Calculated properties

Compound, Space group, System, Method, Result
Pb2MnGa2O6, R-3m, at 5 GPa, TASK, net magnetic moment 0.44 μB/atom
orthorhombic VMgO₃, "Cmcm, No. 63", "+2.4% biaxial strain in the (100) plane, other dimensions held", TASK, calculated band gap 1.63 eV